| Formula | Space group | Functional | Remark | net spin moment [μB per atom] |
|---|---|---|---|---|
| CoAsP | Pbca, orthorhombic | r2SCAN | - | 0.00 |
| LiSrCu7Mn3Ge4Se16 | P1, triclinic | r2SCAN | the magnetic order is undecided | 0.00 |
| Sm2HfN3 (samarium hafnium nitride) | C2/c, monoclinic | r2SCAN | 4f moments left out | 0.00 |
| CaNb2O4 (calcium niobium oxide) | Pbcm, orthorhombic | r2SCAN | - | 0.00 |
| Ti48Si15Bi | P-6m2, hexagonal | r2SCAN | - | 0.00 |
| alpha-HfMo2O8 | - | r2SCAN | - | 0.00 |
| Sc5Mg2Hf2Ga4B16 | R-3m, rhombohedral | r2SCAN | - | 0.00 |
| VCo2Bi intermetallic | I4/mmm, tetragonal | r2SCAN | - | 0.00 |
| Sr2SiS4 | P21/m, monoclinic | r²SCAN+rVV10 | - | 0.00 |
| Ca5YGe3 (calcium yttrium germanide) | Pnma, orthorhombic | r2SCAN | - | 0.11 |
| CsCl-type LiPd | - | r2SCAN | - | 0.00 |
| GeSi2N4 | R-3 | r2SCAN | - | 0.00 |
| Ba4PbSb2 | I-42d | r2SCAN | - | 0.00 |
| Mn5In2N5 (manganese indium nitride) | I4/mmm, tetragonal | r2SCAN | - | 0.00 |
| GaRh3O6 (gallium rhodium oxide) | R-3, rhombohedral | r2SCAN | - | 0.00 |
| Sr2CaSiO5 | P4/ncc | r2SCAN | - | 0.00 |